Ti2NbVSi4 [Pmmm] | DFT-r2SCAN | unit cell dimension a 3.517 angstrom | b-axis length 4.382 angstrom | length of lattice vector c 7.465 angstrom | crystallographic density Dx 5.080 g/cm^3 | mean NN distance 2.543 angstrom
Ba2PtFeZn6 [Fm-3m], at 8 GPa | MGGAC | density of states within about 0.2 eV of the Fermi energy 0.440 states/eV per atom
Pb3SnHgTe5 [R3m] | PET-OMat-S (machine-learned potential) | formation energy per atom -0.30 eV/atom
Ga4Al4Te3SeS4 [P3m1], -1.5% uniaxial deformation along [11-20] | HSE06+D3 (remark: doubtful) | hole effective mass (harmonic mean over directions) 0.283 m_0
BaAl2Ga2O7 [P63/m] | HSE06+BSE | BSE refractive index at 589 nm 1.875
ZnTiN2 [I-42d] | DFT-PBEsol | K0 172 GPa
CaC2 [I4/mmm], at 2 GPa | DFT-HSE06 | calculated band gap 2.30 eV
LiCaLuF6 [P3] | DFT-PBEsol | calculated Eg (direct) 7.738 eV
CdNi2Br6 [P-31m] | DFT-HSE06 (remark: doubtful: it includes the strain energy of another functional's geometry) | formation energy per atom -1.02 eV/atom
TiMnO3 [R3c], at 10 GPa | DFT-HSE06 | magnetic moment per atom 0.00 μB/atom
chalcopyrite CdSiAs2, +1% uniaxial deformation along [001] | DFT-HSE06 | mean transverse strain ε_trans -0.344 %
Pb2CdO2I2 [C2/m] | r2SCAN+rVV10 | hole effective mass (harmonic mean over directions) 1.074 m_0 | shear modulus (VRH average) 17.00 GPa | VRH-averaged elastic modulus E 43.51 GPa | VRH Poisson's ratio 0.280
Li2BaPH [Cmcm] | SevenNet-0 (machine-learned potential) | formation energy per atom -0.75 eV/atom
LuBiC3N6 [R3], biaxially strained by +2% in the (0001) plane | PET-OMat-S (machine-learned potential) | atomic volume 17.0 Å3/atom
ZrGeSi2O8 [Pm] | DFT-HSE06 | conduction-band effective mass 0.73 m_0
NbP2 [C2/m], biaxially strained by -2% in the (010) plane | PET-MAD-S 1.6 (machine-learned potential) | atomic volume 15.6 Å3/atom